First-principles data

We ran r²SCAN on MAX-phase InZr₂N and found that its highest phonon frequency is 515 cm-1, its mean phonon frequency is 237 cm-1, its Debye temperature of the mean phonon frequency is 455 K, its widest phonon gap is 170 cm-1, its zero point energy is 44.1 meV/atom and its isochoric specific heat at 298 K is 0.281 J/(g K).
Measurements on InSe (hexagonal) find a Debye temperature of 190 K. When InSe in Pnnm is calculated with r²SCAN+rVV10, the highest phonon frequency is 234 cm-1, the mean phonon frequency is 126 cm-1, the Debye temperature of the mean phonon frequency is 241 K, the widest phonon gap is 8 cm-1, the zero point energy is 23.3 meV/atom and the isochoric specific heat at 298 K is 0.248 J/(g K).
When AlGaSrSe₄ in No. 125 is calculated with r²SCAN+rVV10, the highest phonon frequency is 419 cm-1, the highest longitudinal phonon frequency at gamma is 419 cm-1, the mean phonon frequency is 167 cm-1, the Debye temperature of the mean phonon frequency is 321 K, the widest phonon gap is 67 cm-1 and the zero point energy is 31.1 meV/atom.
We ran r²SCAN+rVV10 on MnPS₄ in No. 12 (remark: may be too low, without LO-TO splitting) and found that its highest phonon frequency is 471 cm-1.
When CaNbF6 in C2/m is calculated with r²SCAN, the highest phonon frequency is 650 cm-1, the highest longitudinal phonon frequency at gamma is 650 cm-1, the mean phonon frequency is 240 cm-1, the Debye temperature of the mean phonon frequency is 461 K, the widest phonon gap is 13 cm-1 and the zero point energy is 44.7 meV/atom.
When Li4Zn(NH2)6 in C2221 is calculated with r²SCAN, the highest phonon frequency is 3509 cm-1, the mean phonon frequency is 1042 cm-1, the Debye temperature of the mean phonon frequency is 2000 K, the widest phonon gap is 1790 cm-1, the zero point energy is 193.9 meV/atom and the isochoric specific heat at 298 K is 1.60 J/(g K).
When Cr₃InMg₂S₈ in No. 166 is calculated with r²SCAN, the highest phonon frequency is 406 cm-1, the highest longitudinal phonon frequency at gamma is 395 cm-1, the mean phonon frequency is 243 cm-1, the Debye temperature of the mean phonon frequency is 467 K, the widest phonon gap is 7 cm-1 and the zero point energy is 45.2 meV/atom.
When Sc₂Se₃O₉ in No. 176 is calculated with r²SCAN, the highest phonon frequency is 946 cm-1, the mean phonon frequency is 367 cm-1, the Debye temperature of the mean phonon frequency is 704 K, the widest phonon gap is 151 cm-1, the zero point energy is 68.3 meV/atom and the isochoric specific heat at 298 K is 0.559 J/(g K).
We ran r²SCAN on BiAg₂AsSe₄ in No. 74 (remark: has imaginary modes; may be too low, without LO-TO splitting) and found that its highest phonon frequency is 186 cm-1.
We ran r²SCAN on α-Cu₂As₂O₇ and found that its highest phonon frequency is 963 cm-1, its highest longitudinal phonon frequency at gamma is 963 cm-1, its mean phonon frequency is 387 cm-1, its Debye temperature of the mean phonon frequency is 742 K, its widest phonon gap is 201 cm-1 and its zero point energy is 71.9 meV/atom.
We ran r²SCAN on Pd₃Ta₂S₈ in No. 55 and found that its highest phonon frequency is 396 cm-1, its mean phonon frequency is 237 cm-1, its Debye temperature of the mean phonon frequency is 455 K, its widest phonon gap is 38 cm-1, its zero point energy is 44.1 meV/atom and its isochoric specific heat at 298 K is 0.305 J/(g K).
When Y2(CN2)3 in R-3c is calculated with r²SCAN, the highest phonon frequency is 2257 cm-1, the mean phonon frequency is 581 cm-1, the Debye temperature of the mean phonon frequency is 1114 K, the widest phonon gap is 696 cm-1, the zero point energy is 108.0 meV/atom and the isochoric specific heat at 298 K is 0.603 J/(g K).
When TiCs₂F₆ in No. 164 is calculated with r²SCAN, the highest phonon frequency is 647 cm-1, the highest longitudinal phonon frequency at gamma is 647 cm-1, the mean phonon frequency is 233 cm-1, the Debye temperature of the mean phonon frequency is 447 K, the widest phonon gap is 147 cm-1 and the zero point energy is 43.4 meV/atom.
We ran r²SCAN on Cr₄ZnAgSe₈ in No. 216 and found that its highest phonon frequency is 282 cm-1, its mean phonon frequency is 166 cm-1, its Debye temperature of the mean phonon frequency is 318 K, its widest phonon gap is 7 cm-1, its zero point energy is 30.8 meV/atom and its isochoric specific heat at 298 K is 0.325 J/(g K).
We ran r²SCAN on half-Heusler SnAuMn and found that its highest phonon frequency is 183 cm-1, its mean phonon frequency is 123 cm-1, its Debye temperature of the mean phonon frequency is 236 K, its widest phonon gap is 0 cm-1, its zero point energy is 22.8 meV/atom and its isochoric specific heat at 298 K is 0.195 J/(g K).
When CuSbF₆ in No. 225 is calculated with r²SCAN (remark: has imaginary modes; may be too low, without LO-TO splitting), the highest phonon frequency is 570 cm-1.
We ran r²SCAN on double perovskite OsYBa₂O₆ and found that its highest phonon frequency is 799 cm-1, its mean phonon frequency is 294 cm-1, its Debye temperature of the mean phonon frequency is 564 K, its widest phonon gap is 140 cm-1, its zero point energy is 54.7 meV/atom and its isochoric specific heat at 298 K is 0.315 J/(g K).
When HoK₃Si₂O₇ in No. 193 is calculated with r²SCAN, the highest phonon frequency is 1061 cm-1, the mean phonon frequency is 378 cm-1, the Debye temperature of the mean phonon frequency is 725 K, the widest phonon gap is 175 cm-1, the zero point energy is 70.3 meV/atom and the isochoric specific heat at 298 K is 0.537 J/(g K).
We ran r²SCAN+U on CoBa₂TeO₆ in No. 225 and found that its highest phonon frequency is 709 cm-1, its mean phonon frequency is 302 cm-1, its Debye temperature of the mean phonon frequency is 579 K, its widest phonon gap is 51 cm-1, its zero point energy is 56.1 meV/atom and its isochoric specific heat at 298 K is 0.365 J/(g K).
We ran r²SCAN on NH4Cu(HSeO3)2Cl in Pnma (remark: has imaginary modes) and found that its highest phonon frequency is 3417 cm-1 and its highest longitudinal phonon frequency at gamma is 3417 cm-1.
We ran r²SCAN+U on ZrCoCa₂O₆ in No. 14 and found that its highest phonon frequency is 772 cm-1, its mean phonon frequency is 346 cm-1, its Debye temperature of the mean phonon frequency is 665 K, its widest phonon gap is 105 cm-1, its zero point energy is 64.4 meV/atom and its isochoric specific heat at 298 K is 0.597 J/(g K).
When Ba2AgP in R-3m is calculated with r²SCAN+rVV10, the highest phonon frequency is 239 cm-1, the highest longitudinal phonon frequency at gamma is 239 cm-1, the mean phonon frequency is 98 cm-1, the Debye temperature of the mean phonon frequency is 188 K, the widest phonon gap is 44 cm-1 and the zero point energy is 18.2 meV/atom.
When MnK₂O₄ in No. 62 is calculated with r²SCAN+U (remark: may be too low, without LO-TO splitting), the highest phonon frequency is 951 cm-1.
We ran r²SCAN+rVV10 on TlCsI₄ in No. 14 and found that its highest phonon frequency is 163 cm-1, its mean phonon frequency is 63 cm-1, its Debye temperature of the mean phonon frequency is 121 K, its widest phonon gap is 50 cm-1, its zero point energy is 11.7 meV/atom and its isochoric specific heat at 298 K is 0.175 J/(g K).